Q: What does HSE06, on r2SCAN's cells give for MgHgZn2S4 (space group I-42m)?
A: The dE_g/d(ln V) (HSE06) is -3.67 eV and the pressure coefficient of the HSE06 band gap is 53.9 meV per GPa.